| compound | case | method | remark | result |
|---|---|---|---|---|
| bare Ir(111) | ordered monolayer of the thiol C6H6S (R-SH → RS* + ½ H2, R = phenyl), 3.93 molecules per nm², 2 per cell | rev-vdW-DF2 | not checked against measurements; a thicker slab probably binds a little more strongly | per-molecule reaction energy ΔE$_{r}$ (from the uncoated surface and gaseous reactant, ΔE$_{r}$ < 0 favorable) -1.94 eV; energy change per unit area on reaction of the gas with the uncoated surface (negative if energy is released) -7.6 eV/nm² |
| (111) face of bare rhodium | ordered monolayer of the carboxylic acid C13H10O2 (R-COOH → RCOO* + ½ H2, R = biphenyl-4-yl), Γ = 4.02 molecules nm⁻², 2/cell | r²SCAN+rVV10 on rev-vdW-DF2 geometries | not checked against measurements | per-molecule reaction energy ΔE$_{r}$ (from the uncoated surface and gaseous reactant, ΔE$_{r}$ < 0 favorable) -1.73 eV; work function of the bare surface 5.24 eV |
| bare wurtzite ZnO(10$\bar{1}$0) | ordered monolayer of the sulfonic acid C6H6O3S (R-SO3H → RSO3* + H*, R = phenyl, H* on a surface anion), Γ = 3.98 molecules nm⁻², 2/cell | r²SCAN+rVV10 on rev-vdW-DF2 geometries | not checked against measurements | per-molecule reaction energy ΔE$_{r}$ (from the uncoated surface and gaseous reactant, ΔE$_{r}$ < 0 favorable) -2.97 eV |
| bare tetragonal SrTiO3(001), SrO-ended | ordered monolayer of the phosphonic acid C6H7O3P (R-PO(OH)2 → RPO3H* + H*, R = phenyl, H* on a surface anion), Γ = 4.95 molecules nm⁻², 3/cell | BEEF-vdW on rev-vdW-DF2 geometries | not checked against measurements | per-molecule reaction energy ΔE$_{r}$ (from the uncoated surface and gaseous reactant, ΔE$_{r}$ < 0 favorable) -2.34 eV |